Simulation summary

Crystal & Theory & Depth of the first electron [eV] & Optical depth of the first electron [eV] & Binding energy [eV] \\
\hline
threefold-coordinated oxygen vacancy next to two Sn atoms in polar HfO2 at Δμ(O) = −4.5 eV & VASP (PBEsol, Makov-Payne) & 2.64 & 3.83 & 0.423 \\